DFT results

With DFT (r2SCAN), we obtain for Sb_Zr (6-fold site) in hexagonal OZr (with 16.7% antimony) an electronic density of states near the Fermi level (within about 0.4 eV) of 0.275 states/eV per atom.
Calculations on the (11-20) surface plane of LaRhSr2 (R3m) (film 10.4 angstroms in thickness) with hybrid DFT (HSE06) yield a computed E_gap of 0.00 eV.
With rVV10, we obtain for Al substituting for Sn (site 3 of 3) in TiSn3S4Se4 (Pm) (1 in 6) an electronic density of states near the Fermi level (within about 0.4 eV) of 0.430 states/eV per atom.
With DFT (PBEsol), we obtain for the (110) surface plane of MnV3 (Fm-3m) (film 8.2 angstroms in thickness) a computed E_gap of 0.00 eV.
Calculations on a Bi atom occupying an Al lattice site in 2H delafossite AlCuO2 (1 in 8) with hybrid DFT (HSE06) yield a computed max. energy gap near EF of 2.498 eV and a computed energy gap between occupied and unoccupied states of 2.498 eV.
With PBEsol+DMFT, we obtain for Ge2Mn2Y (Fmmm) a maximum dynamically screened moment of a d shell in the paramagnetic state of 2.238 μB and a largest instantaneous d-electron local moment of 2.796 μB.
Calculations on AgCl5K4 (I4) with r2SCAN+D4 yield an effective mass of electrons of 0.52 m₀.
Calculations on Cr2Rh3Zn (P4/mmm) with DFT (r2SCAN) yield a net magnetization of 0.96 μB per atom.